DFT results

Calculations on the reaction Hf(NH)I3* → HfNI3* + H* on Hf/N-terminated HfN(100) with harmonic transition-state theory on rev-vdW-DF2 (remark: this method missed its lab check on barriers) yield a log10(k_f/s⁻¹) at 200 °C of -4.8, a log10(k_f/s⁻¹) at 300 °C of -1.7, a log10(k_f/s⁻¹) at 400 °C of 0.5 and a log10 of the backward rate constant in site⁻¹ s⁻¹ at 300 °C and unit coverages of 0.7.
With harmonic transition-state theory on optB88-vdW//rev-vdW-DF2, we obtain for the reaction Ir(CH2CHCHCH2)(Cp)* → Ir(CH2CHCHCH2)* + (Cp)* on Ir(111) precovered with 5.6 CO per nm² (lateral cell area: 1.61 nm²) (remark: the same calculation in rev-vdW-DF2 missed its lab check on clean surfaces' barriers; the saddle is mainly another motion than the bond's breaking; may be too fast, as any rise to the separated fragments isn't counted) a log10(k_f/s⁻¹) at 200 °C of 0.7, a log10(k_f/s⁻¹) at 300 °C of 2.6 and a log10(k_f/s⁻¹) at 400 °C of 3.9.
With harmonic transition-state theory on r²SCAN+rVV10//rev-vdW-DF2, we obtain for the reaction Ru(Me-amd)2(CO)2* → Ru(CH3NC(CH3)NCH2)(Me-amd)(CO)2* + H* on Ru(10-15) precovered with 5.9 NH per nm² (1.69 nm² cell, Me-amd: N,N'-dimethylacetamidinate) (remark: the same calculation in rev-vdW-DF2 missed its lab check on clean surfaces' barriers; the layer rearranges into a higher form than its reference, and a lower one may exist; the search may have missed a lower arrangement of the layer; may be too fast, as any rise to the separated fragments isn't counted) a log10(k_f/s⁻¹) at 200 °C of 6.1, a log10(k_f/s⁻¹) at 300 °C of 7.4, a log10(k_f/s⁻¹) at 400 °C of 8.4 and a log10(s_r) at 300 °C, with s_r the reactive sticking coefficient without blocking by the layer of 0.0.
Calculations on Rh(acac)3(ads) → Rh(CH3C(O)CHC(CH2)O)(acac)2(ads) + H(ads) on CH3-precovered Rh(211) (0.6 CH3/nm²) (1.78 nm² cell, acac: acetylacetonate) with harmonic transition-state theory on r²SCAN+rVV10//rev-vdW-DF2 (remark: the same calculation in rev-vdW-DF2 missed its lab check on clean surfaces' barriers; the slab's lower magnetic state isn't used; may be too fast, as any rise to the separated fragments isn't counted) yield a log10(k_f/s⁻¹) at 200 °C of 10.8, a log10(k_f/s⁻¹) at 300 °C of 10.9 and a log10(k_f/s⁻¹) at 400 °C of 11.0.